First-principles data

At the r2SCAN meta-GGA level, Cd on the Mg site in hexagonal Ga₃Mg (space group P6₃/mmc) (site fraction 1/6) (remark: doubtful) shows a mean distance from the doped site to its 12 nearest neighbours of 2.993 Å.
According to r2SCAN meta-GGA, Pb on the Ag site in L12 InAg₃ (site fraction 1/24) has a mean distance from the doped site to its 12 nearest neighbours of 3.079 Å and a change in volume per atom of 2.599 %.
According to GGA-PBEsol, Ga on the Pb site in cubic perovskite PbGeO₃ (25% Ga doping) has a mean distance from the doped site to its 12 nearest neighbours of 2.650 Å and a change in volume per atom of 1.323 %.
At the r2SCAN meta-GGA level, Sc on the Ca site in hexagonal HgCaGeSb₂ (space group P-6m2) (12.5% Sc doping) (remark: doubtful: the cells may differ in a second way, such as a distortion that only some of them made, so their differences needn't come from the stated change) shows a mean distance from the doped site to its 12 nearest neighbours of 3.492 Å.